Calculated properties

At the DFT-PBEsol level, MgSrNF (R3m) shows an electron band mass of 0.33 m_e.
According to DFT (r2SCAN), YAl2GaN4 (Pm) has an electron band mass of 0.27 m_e.
At the DFT-PBEsol level, Na2AgTlBr6 (R3) shows an electron band mass of 0.38 m_e.
According to DFT (r2SCAN), K2ScH5 (P4/mmm) (remark: doubtful) has an electron band mass of 1.12 m_e.
According to MS2, ordered Hg0.5Zn0.5S (P3m1) has an electron band mass of 0.09 m_e.
According to DFT (r2SCAN), BeAg2SiS4 (I-42m) has an electron band mass of 0.28 m_e.
According to BLYP, Cs3PS3 (R3m) (remark: doubtful: it relaxed to a cell whose proportions differ from the given one's by over 8%) has an electron band mass of 0.86 m_e.
According to DFT (r2SCAN), CsRbLiBi (P2_1/m) has an electron band mass of 0.17 m_e.
At the DFT-PBEsol level, LiAgCdSiSe3Te (P1) shows an electron band mass of 0.15 m_e.
According to DFT-PBEsol, LiSc2NbO6 (R3) has an electron band mass of 2.40 m_e.
According to AM05, GaAl3SbAs3 (R3m) has an electron band mass of 0.31 m_e.
At the DFT (r2SCAN) level, Ba3La4O9 (R3) shows an electron band mass of 0.65 m_e.
At the MN15-L level, InBiTe2 (R3m) shows an electron band mass of 0.22 m_e.
At the DFT (r2SCAN) level, K2LiSb (R3m) shows an electron band mass of 0.19 m_e.
At the vdW-DF2 level, SrSn2N2 (R-3m) shows an electron band mass of 0.16 m_e.
According to DFT (r2SCAN), MgBe4CdTe6 (P3) (remark: doubtful) has an electron band mass of 0.42 m_e.
At the r2SCAN+rVV10 level, ScAl3Si2O10 (Pnn2) shows an electron band mass of 0.58 m_e.
At the r2SCAN+rVV10 level, ZnSeO4 (zinc selenate) (I4_1/a) shows an electron band mass of 0.34 m_e.
According to r2SCAN+rVV10, Hg3ZnS3Te (R3m) (remark: doubtful: the gap is so narrow that the bands may be inverted) has an electron band mass of 0.03 m_e.
According to DFT (LDA), Ba3Br2Cl4 (Amm2) has an electron band mass of 0.58 m_e.
At the DFT-PBEsol level, MgLiAgTiSe4 (I-4) shows an electron band mass of 0.78 m_e.
At the SCAN level, LiCdAlTe3 (Cm) shows an electron band mass of 0.20 m_e.
At the BEEF-vdW level, AsSe5F (P1) (remark: doubtful: it relaxed to a cell whose proportions differ from the given one's by over 8%) shows an electron band mass of 0.89 m_e.
According to DFT (r2SCAN), LiCd2InTeSe3 (Cm) has an electron band mass of 0.16 m_e.